Simulation summary

Q: What does PBEsol on HSE06 geometries give for a C–Ga defect pair (CAs–GaAs) in gallium(III) arsenide (charge 0, spin 1/2, about Cs symmetry, nucleus: C with 4 Ga at 1.98 to 2.07 Å, part of the defect, 4.34 Å from the atom with the most spin) (remark: probably depends on the cell's size)?
A: The A_iso(¹³C) is -0.32 MHz, the ¹³C anisotropic hyperfine parameter b (A∥ = a + 2b) is 0.21 MHz and the site spin magnetisation (Voronoi-cell integration) is 0.001 electrons.

Task: estimate the DD-PBE0 on HSE06 geometries result for a substitutional Fe dopant (FeC) in cubic diamond (carbon) (charge -1, spin 1/2, about C3v symmetry, nucleus: C with 4 C at 1.49 to 1.55 Å, 2.51 Å from the atom with the most spin, mean of 3 alike).
Answer: A_iso(¹³C) -12.1 MHz, ¹³C anisotropic hyperfine parameter b (A∥ = a + 2b) 0.55 MHz and site spin magnetisation (Voronoi-cell integration) 0.001 electrons

Task: estimate the HSE06 hybrid DFT result for a Ga–C defect pair (Ga_Si–C_i) in 4H-silicon carbide (P63mc) (4H polytype, charge 0, spin 1/2, on the quasi-cubic site of Si, about Cs symmetry, nucleus: C with 3 Si at 1.85 to 1.86 Å and 1 Ga at 1.96 Å, 2.86 Å from the atom with the most spin, mean of 2 alike).
Answer: A_iso(¹³C) 8.27 MHz, ¹³C anisotropic hyperfine parameter b (A∥ = a + 2b) 1.16 MHz, site spin magnetisation (Voronoi-cell integration) 0.009 electrons, s-orbital spin population in the atom's PAW sphere 0.001 electrons and p contribution to the site's PAW-sphere spin magnetisation 0.004 electrons

Task: estimate the HSE06 hybrid DFT result for a C–Y defect pair (CO–YZr) in HZO (Pc) (polar orthorhombic phase, Hf and Zr in alternate (001) planes, charge +2, spin 1/2, on the O site with 2 Hf and 2 Zr at a mean 2.19 Å, about C1 symmetry, nucleus: C with 2 O at 1.38 to 1.39 Å, 1 Hf at 2.26 Å and 2 Zr at 2.34 to 2.75 Å, part of the defect and with the most spin).
Answer: A_iso(¹³C) 73.2 MHz, ¹³C anisotropic hyperfine parameter b (A∥ = a + 2b) 63.1 MHz, site spin magnetisation (Voronoi-cell integration) 0.564 electrons, s-orbital spin population in the atom's PAW sphere 0.021 electrons and p contribution to the site's PAW-sphere spin magnetisation 0.314 electrons

Q: What does r2SCAN on HSE06 geometries give for a C–Lu defect pair (CO–LuHf) in m-hafnium dioxide (charge +2, spin 1/2, on the O site with 3 Hf at a mean 2.08 Å, about C1 symmetry, nucleus: C with 2 O at 1.37 to 1.41 Å, 2 Hf at 2.30 to 2.50 Å and 1 Lu at 2.65 Å, part of the defect and with the most spin) (remark: in a test radical the isotropic part was over 25% off the all-electron value)?
A: The A_iso(¹³C) is 130 MHz and the ¹³C anisotropic hyperfine parameter b (A∥ = a + 2b) is 61.7 MHz.

Task: estimate the r2SCAN on HSE06 geometries result for a C–P defect pair (CN–PSi) in sinoite (disilicon dinitride oxide) (charge +1, spin 1/2, about C1 symmetry, nucleus: C with 1 P at 1.73 Å and 2 Si at 1.83 to 1.84 Å, part of the defect and with the most spin) (remark: in a test radical the isotropic part was over 25% off the all-electron value).
Answer: A_iso(¹³C) 118 MHz and ¹³C anisotropic hyperfine parameter b (A∥ = a + 2b) 68.3 MHz

Task: estimate the r2SCAN on HSE06 geometries result for a C–C defect pair (CB–CN) in h-boron nitride (P63/mmc) (at the measured lattice, charge +1, spin 1/2, about C2v symmetry, nucleus: C with 2 N at 1.36 Å and 1 C at 1.43 Å, part of the defect, 1.43 Å from the atom with the most spin) (remark: in a test radical the isotropic part was over 25% off the all-electron value).
Answer: A_iso(¹³C) -22.0 MHz and ¹³C anisotropic hyperfine parameter b (A∥ = a + 2b) -0.78 MHz

Q: What does HSE06 hybrid DFT give for a C–Mg defect pair (CN–MgAl) in aluminum nitride (charge +1, spin 1/2, about C1 symmetry, nucleus: C with 1 N at 1.59 Å, 3 Al at 1.93 to 2.25 Å and 1 Mg at 2.37 Å, part of the defect and with the most spin) (remark: this charge is never the stable one)?
A: The A_iso(¹³C) is 63.6 MHz, the ¹³C anisotropic hyperfine parameter b (A∥ = a + 2b) is 61.4 MHz, the site spin magnetisation (Voronoi-cell integration) is 0.661 electrons, the s-orbital spin population in the atom's PAW sphere is 0.021 electrons and the p contribution to the site's PAW-sphere spin magnetisation is 0.334 electrons.